{"formula": "Ru(0001), with a quarter layer of O in hcp hollows (2×2)", "case": "bis(cyclopentadienyl)ruthenium adsorbed, 1.01 nm² cell", "xc": "optB88-vdW//r2SCAN+rVV10", "remark": "not checked against measurements", "E_ads of the molecule (negative = bound) [eV]": -0.97}